DFT results

* hexagonal ordered Ta0.5Nb0.5C (P-6m2): PET-MAD-S 1.6 (machine-learned potential) single-crystal elastic constant C44 28.93 GPa, ω_max(Γ) of the simulation cell 595.3 1/cm
* tetragonal Hf1 N2 Sc1 (P4/mmm), 1/1 SL: r2SCAN meta-GGA θD^el 664.8 K
* monoclinic Mn1 S1 Se1 (P2/m): r2SCAN meta-GGA theoretical band-gap energy 0.00 eV
* tetragonal As1 La1 Rh1 (I41md): r2SCAN meta-GGA E_form -1.30 eV atom⁻¹